Crystal	Symmetry	Case	Method	Remark	Result
B-tantala	-	Ar interstitial defect (Arᵢ)	r2SCAN meta-GGA	this charge state isn't settled	nearest-neighbour distance dNN of Ar (neighbour: O), charge +4 2.52 Å
rutile TiO2	P42/mnm	interstitial Ar	HSE06 hybrid DFT	-	nearest-neighbour distance dNN of Ar (neighbour: O), charge 0 2.35 Å
indium gallium zinc oxide (ZnInGaO₄)	R3m, #160	Ar interstitial defect (Arᵢ)	r2SCAN meta-GGA	-	nearest-neighbour distance dNN of Ar (neighbour: O), charge +2 2.40 Å; nearest-neighbour distance dNN of Ar (neighbour: Zn), charge 0 2.34 Å